An O atom (bonded to 2 In, 1 Ga and 1 Zn at 1.87 to 2.52 Å) in a-InGaZnO4 (cooling rate 3 K/ps) (defect-free, melt-quenched sample 4) was studied in HSE06 on r2SCAN geometries (remark: such values missed their lab check; a learned potential made the glass), where its quadrupole coupling C_Q of ¹⁷O equals -2.67 MHz. Within optB88-vdW//rev-vdW-DF2, Ti(cyclo[CCHCHCHCHCH])(C6H6) adsorbed on Si-terminated C49-TiSi2(021) (axes a < c < b) (remark: the same calculation in rev-vdW-DF2 missed its lab check) is found to have a formation energy (against Ti(s), CH4(g) and H2(g)) of 10.55 eV. the hydrogen–bromine neutral-atom pair in isolation (different orbitals for different spins, lowest state found) was studied in scalar-relativistic r2SCAN, where its net number of unpaired spins (1.2 Å apart) equals 0.00. the gas-phase dissociative ionization e⁻ + ZrCp → Zr⁺ + Cp + 2 e⁻ was studied in ωB97M-V//ωB97X-D3(BJ) (remark: not checked against measurements; a ground state's spin is unsure; an atom's spin-orbit lowering may be too small), where its thermochemical threshold energy at 0 K equals 10.54 eV.